Computed values

When BeCdSn$_{2}$P$_{4}$ (I$\bar{4}$) is calculated with PBEsol+D3, the volume is 21.7 Å³ per atom. We ran BEEF-vdW on Mn$_{3}$CuIn$_{4}$ (I4/mmm) (remark: not the ground state; doubtful) and found that its energy of mixing from MnIn and CuIn in the P4/mmm structure is -9.017 meV/atom. We ran optB88-vdW on a (110) surface slab of Ir$_{2}$CoGe$_{4}$ (thickness ≈ 10 Å, indices referred to the ordered cell, Si substituted for the outermost Ge) and found that its density of states within about 0.2 eV of the Fermi level is 0.633 states/eV per atom. When a sheet of tetragonal BiOBr (P4/nmm) (1 layer) is calculated with GW (G₀W₀@r2SCAN), the computed band gap is 4.08 eV. In the lab, bulk BiOBr (P4/nmm) shows a band gap of 2.8 eV. When a 2D slab of Pt$_{2}$SSe$_{2}$Te (P2$_{1}$) (3 monolayers) is calculated with mTASK, the computed band gap is 1.09 eV. When neutral $\mathrm{V_{Sn}}$ in Pd$_{9}$AuSn$_{2}$ (P4/mmm) (simulation box of 24 atoms) is calculated with HSE06, the density of states within about 0.4 eV of the Fermi level is 0.624 states/eV per atom. We ran r2SCAN+SOC on a FrGaP(100) slab (Immm) (7.7 Å thick film) and found that its ionization energy is 2.61 eV. When a (11-20) slab of CoPbO6At (P312, No. 149) (5.2 Å thick film) is calculated with r²SCAN, the surface energy is 0.59 J/m². We ran HSE06 on a (110) film of Y2ZnIn (about 10 Å thick, with Sn for the outermost In) and found that its work function is 3.69 eV. When Ga2AlP3 (C222) is calculated with r2SCAN+rVV10 (remark: doubtful), the electron effective mass is 0.37 electron masses. We ran PBEsol on Ti6InGaO2 (Amm2) and found that its volume is 13.9 Å³ per atom. When $\mathrm{N_{O}}$ (next to 2 V) in K$_{2}$CoV$_{2}$O$_{7}$ (P$\bar{4}$2$_{1}$m) (site fraction 1/14) is calculated with MS0, the net spin moment of the cell is 4.999 μB and the largest spin moment on one atom is 2.278 μB.